Computed values

otherwise H-covered Si(001)-2×1, band of the symmetric N-H stretch of NH2 bonded to Ge (one mode per cell) at the reacting site after the step NH3(g) → NH2* + H* (at the two atoms of one dimer (bare Ge and bare Ge)), 2.4 nm² cell; PBEsol (remark: not checked against measurements; the product may have lower forms); infrared band strength per cell for out-of-plane polarisation 2.9 km/mol
a-SiO2 with 4.1 surface OH sites per nm², band of the umbrella of CH3 bonded to O (mixed with the scissor of CH2 bonded to two C; 3 modes per cell) at the reacting site after the step O-H* + Si(nPr)(OMe)3 → O-Si(nPr)(OMe)2* + MeOH, cell covering 1.5 square nanometres; r²SCAN+rVV10 (remark: not checked against measurements; one small patch, and a learned potential made the glass; the product may have lower forms); infrared band strength per cell for out-of-plane polarisation 4.4 km/mol